In1 Sc2 Se1 [P63/mmc]
functional: PET-OMAD-S (machine-learned potential)
bulk modulus: 73 GPa

Tl3CoCl5 [I4/mcm], neutral Cl vacancy (4-fold site), 36-atom cell
functional: HSE06
remark: doubtful: the cell's symmetry or starting geometry may have kept it from a lower structure
calculated widest gap near the Fermi level: 3.401 eV
largest spin moment on one atom: 2.525 μB
calculated gap between filled and empty levels: 0.000 eV

K3AgH4 [Imm2]
functional: PBEsol
median energy of the optical transitions: 4.592 eV

Pt3 S8 V1 [P-3m1], substitutional iron on the platinum site (site 1 of 2), 1 in every 9 substituted
functional: MACE-MPA-0 (machine-learned potential)
remark: doubtful: it includes the strain energy of another functional's geometry
substitution energy: 0.26 eV

Al1 H1 O5 Se1 [C2/c]
functional: r2SCAN
shear modulus (Hill average): 56.29 GPa
Young's modulus (Hill average): 137.9 GPa
Poisson's ratio (Hill average): 0.225
longitudinal speed of sound in a polycrystal: 6.540 km/s
transverse speed of sound in a polycrystal: 3.894 km/s
elastic Debye temperature: 587.0 K

ordered Cs2S0.5Se0.5 [R-3m], neutral cesium monovacancy (10-fold site), supercell size: 24 atoms
functional: SCAN
net spin moment of the cell: 1 μB
largest spin moment on one atom: 0.094 μB

ordered Sc0.5In0.375Al0.125N [Pm], neutral nitrogen monovacancy (next to 2 Al, 3 In and 1 Sc), supercell size: 32 atoms
functional: LDA
calculated widest gap near the Fermi level: 0.530 eV
calculated gap between filled and empty levels: 0.000 eV

H1 In1 O3 S1 [P-1]
functional: SevenNet-0 (machine-learned potential)
formation energy: -0.92 eV/atom